Calculated properties

Crystal & System & Functional & Remark & Isotropic 1H hyperfine splitting constant of the atom bearing the most spin density, in the 0 charge state [MHz] \\
\hline
near-interfacial H_i defect in the SiO2-on-4H-SiC(11-20) structure & 6.8 Å into 4H-SiC from interface 1, bonded to 1 C + 1 Si at charge +1 and to 4 Si at charge -1 & HSE06 & one site in one model; this method missed its lab check & 1062.4 \\